Calculated properties

| Crystal | Case | Method | Remark | Combined adsorption energy E_ads of both molecules in the pre-reaction complex (negative if favourable) [eV] |
|---|---|---|---|---|
| amorphous SiO2 with a surface OH density of 4.1 nm⁻² | etch step (*O)SiF3 + HCl(g) + NH3(g) → *OH + NH3(g) + SiClF3(g) (HCl breaking the last Si-O back bond, with NH3 as the proton's relay; once the site has reacted with 2 HF), Si site with initial Si-F bond lengths of 1.56, 1.57 and 1.57 Å and Si-O of 1.60 Å, cleavage of the 1.60 Å bond, 1.45 nm² surface cell | HSE06-D3(BJ)//r2SCAN+rVV10 with a CCSD(T) cluster correction | not checked against measurements; a proton is already shared or passed in the adsorbed state; one patch of a glass that a learned potential made; one site of one small amorphous model; the surface is metastable, as it has a lower form | -1.54 |
| amorphous Si3N4 with 4.3 NH2 and 4.3 NH per nm² | etch step (*N)2(*NH)SiF + HF(g) + HF(g) → (*N)2SiF2 + *NH2 + HF(g) (HF breaking the Si-N back bond (to *NH), with a second HF as the proton's relay), at the Si that starts bonded to F at 1.61, N at 1.70, N at 1.78 and N at 1.82 Å, whose 1.70 Å bond breaks, 1.16 nm² cell | rev-vdW-DF2//r2SCAN+rVV10 | not checked against measurements; a proton is already shared or passed in the adsorbed state; one patch of a glass that a learned potential made; one site of one small amorphous model; the surface is metastable, as it has a lower form | -1.74 |